Simulation summary

## β-Si3N4(0001) surface terminated with 6.0 OH nm⁻² and 6.0 NH nm⁻², reaction Ru(tmm)(CO)3 → Ru(tmm)(CO)2* + CO (Ru(tmm)(CO)3 = tricarbonyl(trimethylenemethane)ruthenium) at a full inhibitor layer of (dimethylamino)trimethylsilane (bound by SiMe3(NMe2) + H* → SiC3H9* + C2H7N; 2.0 per nm²), less one molecule per cell,, 1.50 nm² periodic slab, gas held at 10 Pa
transition-state theory on optB88-vdW//r2SCAN+rVV10 results
remark: not checked against measurements; the slab has a lower form; with estimated vibrations
EA (Arrhenius) for volatile product desorption at 250 °C: 0.18 eV
250 °C desorption rate constant of the gaseous product, as log10(k/s⁻¹): 11.8

## a-Al2O3 with an OH site density of 7.2 sites/nm², reaction O-H* + BCl3 → O-BCl2* + HCl, 1.11 nm² periodic slab, gas held at 10 Pa
transition-state theory on r2SCAN+rVV10 results
remark: not checked against measurements; one patch of a glass that a learned potential made; other bonds change too; the slab has a lower form; with estimated vibrations
EA (Arrhenius) for volatile product desorption at 250 °C: 0.47 eV
log10 of the attempt frequency for desorption of the volatile product in s⁻¹ at 250 °C: 15.4
250 °C desorption rate constant of the gaseous product, as log10(k/s⁻¹): 10.8

## a-HfO2 with an OH site density of 6.7 sites/nm², reaction Ru(tmm)(CO)3 → Ru(tmm)(CO)2* + CO (Ru(tmm)(CO)3 = tricarbonyl(trimethylenemethane)ruthenium), 1.19 nm² periodic slab, gas held at 10 Pa
transition-state theory on rev-vdW-DF2//r2SCAN+rVV10 results
remark: not checked against measurements; one patch of a glass that a learned potential made; with estimated vibrations
EA (Arrhenius) for volatile product desorption at 250 °C: 0.26 eV
250 °C desorption rate constant of the gaseous product, as log10(k/s⁻¹): 11.4

## a-Ta2O5 with an OH site density of 4.7 sites/nm², reaction O-H* + HfCl4 → O-HfCl3* + HCl at a full inhibitor layer of acetylacetone (enol) (bound by Hacac + OH* → C5H7O2* + H2O; 3.1 per nm²), less one molecule per cell,, 1.27 nm² periodic slab, gas held at 10 Pa
transition-state theory on HSE06-D3(BJ)//r2SCAN+rVV10 results
remark: not checked against measurements; one patch of a glass that a learned potential made; the slab has a lower form; with estimated vibrations
EA (Arrhenius) for volatile product desorption at 250 °C: 0.35 eV
250 °C desorption rate constant of the gaseous product, as log10(k/s⁻¹): 12.1

## a-SiO2 with an OH site density of 4.1 sites/nm², reaction O-H* + PCl3 → O-PCl2* + HCl, 1.45 nm² periodic slab, gas held at 10 Pa
transition-state theory on optB88-vdW//r2SCAN+rVV10 results
remark: not checked against measurements; one patch of a glass that a learned potential made; the slab has a lower form
EA (Arrhenius) for volatile product desorption at 250 °C: 0.30 eV
250 °C desorption rate constant of the gaseous product, as log10(k/s⁻¹): 12.3

## bare Ru(0001), reaction [C5H5N]* + Ru(dmbd)(CO)3 → [C5H5N]Ru(dmbd)(CO)2* + CO (Ru(dmbd)(CO)3 = tricarbonyl(2,3-dimethylbutadiene)ruthenium) at a full inhibitor layer of pyridine (bound by pyridine → pyridine*; 2.5 per nm²), 1.57 nm² cell, gas at 10 Pa
transition-state theory on r2SCAN+rVV10 results
remark: not checked against measurements; with estimated vibrations
EA (Arrhenius) for volatile product desorption at 250 °C: 0.21 eV
log10 of the attempt frequency for desorption of the volatile product in s⁻¹ at 250 °C: 15.0
250 °C desorption rate constant of the gaseous product, as log10(k/s⁻¹): 13.0

## clean W(110) surface, reaction C4H9* + H2 → C4H10 + H* at a full inhibitor layer of butanethiol (bound by BuSH → C4H9* + S* + ½ H2; 2.7 per nm²), 1.48 nm² periodic slab, gas held at 10 Pa
transition-state theory on optB88-vdW//r2SCAN+rVV10 results
remark: r2SCAN+rVV10 missed its lab check on layers' densities and losses
EA (Arrhenius) for volatile product desorption at 250 °C: 0.54 eV
250 °C desorption rate constant of the gaseous product, as log10(k/s⁻¹): 10.4

## Cu2O(100) slab with 5.6 bridge-bonded OH per nm² (native Cu oxide model), reaction O-H* + SiMe3(NMe2) → O-SiMe3* + HNMe2 (SiMe3(NMe2) = (dimethylamino)trimethylsilane), 1.43 nm² periodic slab, gas held at 10 Pa
transition-state theory on HSE06-D3(BJ)//r2SCAN+rVV10 results
remark: not checked against measurements
EA (Arrhenius) for volatile product desorption at 250 °C: 0.60 eV
250 °C desorption rate constant of the gaseous product, as log10(k/s⁻¹): 11.0

## hydroxylated ZrO2(-111) in the monoclinic phase, with 4.5 bridging OH/nm², reaction O-H* + Hf(MeCp)2Me(OMe) → O-Hf(MeCp)2Me* + MeOH (Hf(MeCp)2Me(OMe) = methoxo(methyl)bis(methylcyclopentadienyl)hafnium), 1.33 nm² periodic slab, gas held at 10 Pa
transition-state theory on r2SCAN+rVV10 results
remark: not checked against measurements
EA (Arrhenius) for volatile product desorption at 250 °C: 0.73 eV
log10 of the attempt frequency for desorption of the volatile product in s⁻¹ at 250 °C: 17.1
250 °C desorption rate constant of the gaseous product, as log10(k/s⁻¹): 10.1

## H-terminated Si(100)-(2×1), one H per surface dimer atom, reaction Si-H* + Ru(EtCp)(dmpd) → Si-Ru(EtCp)* + Hdmpd (Ru(EtCp)(dmpd) = (2,4-dimethylpentadienyl)(ethylcyclopentadienyl)ruthenium), 1.18 nm² periodic slab, gas held at 10 Pa
transition-state theory on r2SCAN+rVV10 results
remark: not checked against measurements
EA (Arrhenius) for volatile product desorption at 250 °C: 1.62 eV
log10 of the attempt frequency for desorption of the volatile product in s⁻¹ at 250 °C: 19.8
250 °C desorption rate constant of the gaseous product, as log10(k/s⁻¹): 4.2

## AlN(0001) slab in which three of every four top aluminum atoms carry NH2 and the fourth carries NH3, reaction N-H* + Hf(MeCp)2Me(OMe) → N-Hf(MeCp)2(OMe)* + CH4 (Hf(MeCp)2Me(OMe) = methoxo(methyl)bis(methylcyclopentadienyl)hafnium), 1.00 nm² periodic slab, gas held at 10 Pa
transition-state theory on HSE06-D3(BJ)//r2SCAN+rVV10 results
remark: not checked against measurements; the polar slab has an unscreened field
EA (Arrhenius) for volatile product desorption at 250 °C: 0.15 eV
250 °C desorption rate constant of the gaseous product, as log10(k/s⁻¹): 11.9

## amorphous-like RuO2 layer on Ru(0001) with 3.8 surface OH per nm² (modelling Ru's native oxide), reaction OH* + AcOH → OAc* + H2O (AcOH = acetic acid), 1.57 nm² periodic slab, gas held at 10 Pa
transition-state theory on r2SCAN+rVV10 results
remark: not checked against measurements; an upper limit; one patch of a glass that a learned potential made; the path is probably at a poor site
EA (Arrhenius) for volatile product desorption at 250 °C: 0.78 eV
log10 of the attempt frequency for desorption of the volatile product in s⁻¹ at 250 °C: 16.5
250 °C desorption rate constant of the gaseous product, as log10(k/s⁻¹): 9.0

## bare Cu(111), reaction [C2F3O2]* + Ru(tmm)(CO)3 → [C2F3O2]Ru(tmm)(CO)2* + CO (Ru(tmm)(CO)3 = tricarbonyl(trimethylenemethane)ruthenium) at a full inhibitor layer of CF3COOH (bound by CF3COOH → C2O2F3* + ½ H2; 6.1 per nm²), 1.48 nm² cell, gas at 10 Pa
transition-state theory on optB88-vdW//r2SCAN+rVV10 results
remark: not checked against measurements; with estimated vibrations
EA (Arrhenius) for volatile product desorption at 250 °C: 0.23 eV
250 °C desorption rate constant of the gaseous product, as log10(k/s⁻¹): 11.8

## a-TiO2 with an OH site density of 4.1 sites/nm², reaction [C4H9S]* + MoO2Cl2 → Cl* + [C4H9S]MoO2Cl at a full inhibitor layer of butanethiol (bound by BuSH + OH* → C4H9S* + H2O; 2.7 per nm²), 1.46 nm² periodic slab, gas held at 10 Pa
transition-state theory on rev-vdW-DF2//r2SCAN+rVV10 results
remark: not checked against measurements; in the adsorbed product the ligand only bridges to the surface; one patch of a glass that a learned potential made; with estimated vibrations
EA (Arrhenius) for volatile product desorption at 400 °C: 1.21 eV
400 °C desorption rate constant of the gaseous product, as log10(k/s⁻¹): 10.5